When H interstitial in amorphous Ga-Zn-O (Ga:Zn = 1:5) is calculated with HSE06 (remark: a learned potential made the glass; not checked against measurements; some of its traps are shallow in r2SCAN, and may ionise in a larger cell), the site-to-site spread (1σ) in the energy of an OH group next to two trapped electrons, referenced to the hydride, for charge state -1 is 0.26 eV. When H interstitial in amorphous In-Zn-O (In:Zn = 1:1) is calculated with HISS (remark: a learned potential made the glass; not checked against measurements; some of its traps are shallow in r2SCAN, and may ionise in a larger cell), the site-to-site spread (1σ) in the energy of an OH group next to two trapped electrons, referenced to the hydride, for charge state -1 is 0.59 eV. When H interstitial in amorphous In-Zn-O (In:Zn = 1:2) is calculated with HSE06 (remark: a learned potential made the glass; not checked against measurements; some of its traps are shallow in r2SCAN, and may ionise in a larger cell), the site-to-site spread (1σ) in the energy of an OH group next to two trapped electrons, referenced to the hydride, for charge state -1 is 0.50 eV. We ran r2SCAN on amorphous indium gallium zinc oxide (In:Ga:Zn = 1:1:4 in atomic ratio) with interstitial hydrogen (remark: a learned potential made the glass; not checked against measurements; some of its traps are shallow in r2SCAN, and may ionise in a larger cell) and found that its site-to-site spread (1σ) in the energy of an OH group next to two trapped electrons, referenced to the hydride, for charge state -1 is 0.37 eV. When H interstitial in amorphous In-Zn-O (In:Zn = 5:1) is calculated with HISS (remark: a learned potential made the glass; not checked against measurements; some of its traps are shallow in r2SCAN, and may ionise in a larger cell), the site-to-site spread (1σ) in the energy of an OH group next to two trapped electrons, referenced to the hydride, for charge state -1 is 0.41 eV. We ran HISS on H interstitial defect in amorphous InGaZnO<sub>4</sub> (remark: a learned potential made the glass; not checked against measurements; some of its traps are shallow in r2SCAN, and may ionise in a larger cell) and found that its site-to-site spread (1σ) in the energy of an OH group next to two trapped electrons, referenced to the hydride, for charge state -1 is 0.52 eV. When amorphous indium gallium zinc oxide (In:Ga:Zn = 2:3:1 in atomic ratio) with interstitial hydrogen is calculated with HSE06 (remark: a learned potential made the glass; not checked against measurements; some of its traps are shallow in r2SCAN, and may ionise in a larger cell), the site-to-site spread (1σ) in the energy of an OH group next to two trapped electrons, referenced to the hydride, for charge state -1 is 0.39 eV. We ran DD-PBE0 on interstitial H in amorphous In2O3 (remark: a learned potential made the glass; not checked against measurements; some of its traps are shallow in r2SCAN, and may ionise in a larger cell) and found that its site-to-site spread (1σ) in the energy of an OH group next to two trapped electrons, referenced to the hydride, for charge state -1 is 0.49 eV.